First-principles data

ytterbium rhenium oxide (Yb₃Re₂O₁₀) in C2/m by DFT (r2SCAN) → dNN(Re–O) 1.83 angstrom, dNN(Yb–O) 2.26 angstrom
Sr2AgRuO6 in R3 by hybrid DFT (HSE06) → computed energy band gap 0.8 eV
Ni2V8O15 in C2/c by r2SCAN+U → average volume per atom 10 Å3/atom
Cu₂AuAl intermetallic in Pmmn by DFT (r2SCAN) → average volume per atom 14 Å3/atom
Tl₃NdSb₂Se₆ in C2/m by r2SCAN+rVV10 → effective electron mass at 7° to the [10−1] direction 0.12 m_e, electron effective mass along b 0.31 m_e, effective electron mass at 13° to the [101] direction 0.32 m_e
Ca₂MgCu₂ intermetallic in C2/c by DFT (r2SCAN) → width of the hyperbolic region 0.00 eV, avg. Im ε_inter for λ from 800 to 2500 nm 41
BaAgSnTe3 in P21/m by r2SCAN+rVV10 → ΔEf -0.8 eV atom⁻¹
ScHfRuRh intermetallic in P4mm by DFT (r2SCAN) → average volume per atom 17 Å3/atom
Pd₄Pt₄Ag intermetallic in I4/mmm by DFT (r2SCAN) → N(EF) including spin-orbit coupling 1.29 per eV per atom
cesium cobalt iodide (Cs₃CoI₅) in Pnma by r2SCAN+U+rVV10 → dNN(Co–I) 2.60 angstrom, dNN(Cs–I) 3.73 angstrom
Ta₄Cr₃ intermetallic in P6/mmm by DFT (r2SCAN) → magnetization 0.026 T, spin polarization ratio at the Fermi level 5 %
C₁₂H₁₉N₃O₄ in Pc by hybrid DFT (HSE06) → computed lowest direct bandgap 2.88 eV, computed Eg (with SOC) 2.80 eV
La₄C₂Cl₅ in Immm by r2SCAN+rVV10 → perceptual lightness L* 60, CIELAB a* -4, b* -1, colour coordinate C* (CIELAB) 4
LaB₂O₄F in Pbca by r2SCAN shifted to the HSE06 gap → refractive index in the long-wavelength limit 1.66, ion-clamped dielectric constant 2.76, n(589 nm) 1.67, long-wavelength Δn 0.077, Δn at 589 nm 0.080, Abbe number (νd) 73
barium thorium plutonium oxide (Ba₂ThPuO₆) in I4/m by DFT (r2SCAN) → ΔEf -3.5 eV atom⁻¹
calcium aluminum rhodium oxide (Ca₂AlRhO₆) in C2/m by DFT (r2SCAN) → normalized volume derivative of the magnetic moment, (V/M)(dM/dV) 0.05, hydrostatic bulk modulus 187 GPa